Q: What does PBEsol give for LaBi<sub>3</sub>O<sub>8</sub> [Cm] ((100) biaxial strain, ε = +1.5%)?
A: The volume is 15.1 Å³ per atom.